| Compound | Case | Functional | Remark | Result |
|---|---|---|---|---|
| vacuum-separated Hf0.5Zr0.5O2 (001) slab containing 4 cation layers and constructed from the monoclinic structure (space group P21/c) | alternating Hf and Zr planes, 2 O per surface per 27 Å² cell replaced by 2 F each | r2SCAN+rVV10 | not checked against measurements; the k-mesh can miss a band edge | electron affinity (from the bulk band edge, face with the higher vacuum level) 5.16 eV; electron affinity (from the bulk band edge, face with the lower vacuum level) 5.11 eV |
| substrate-free ultrathin film of anatase-type TiO2 (parent space group I41/amd, (112) orientation, 6 cation layers) | 1 O replaced by 2 Cl apiece on each surface per 29 Å² cell | one-shot HSE06 on r2SCAN+rVV10 orbitals and geometries | not checked against measurements; one-shot gaps come out too wide in this compound; the k-mesh can miss a band edge | electron affinity (mean of both faces) 5.15 eV; calculated band gap (counting any surface states) 3.47 eV |
| substrate-free HfO2 film 6 cation layers thick, cut parallel to the (010) plane of the antipolar Pbca crystal | Miller indices referred to a 10.0 × 5.2 × 5.0 Å cell, clean surface | r2SCAN+rVV10 | not checked against measurements; the k-mesh can miss a band edge | electron affinity (from the bulk band edge, mean of both faces) 4.37 eV |
| free-standing (101) slab of polar orthorhombic (Pca21) ZrO2 with 4 cation layers | c as polar axis, positive polar surface functionalized with OH⁻ and negative one with H⁺, areal density 1 per 37 Å² each | one-shot HSE06 on r2SCAN+rVV10 orbitals and geometries | not checked against measurements; sensitive to the arrangement of H; the k-mesh can miss a band edge | electron affinity (from the bulk band edge, polarization's positive face) 1.50 eV; electron affinity (from the bulk band edge, polarization's negative face) 1.70 eV |